{"compound": "TiVCr4", "space_group": "F-43m, no. 216", "method": "r²SCAN", "density [g/cm³]": 6.649, "mean distance to the nearest neighbour [Å]": 2.519, "lattice constant a [Å]": 6.742, "mean distance from the V site to its 16 nearest neighbours [Å]": 2.826}
{"compound": "CaRu2SiGe", "space_group": "I4mm, no. 107", "method": "LAK", "volume [Å³ per atom]": 18}
{"compound": "Mn3Co", "space_group": "Pm-3m", "method": "r²SCAN", "remark": "doubtful", "lattice constant a [Å]": 3.449}
{"compound": "TiNb2VN4", "space_group": "Pmm2", "method": "r2SCAN+SOC", "volume [Å³ per atom]": 10}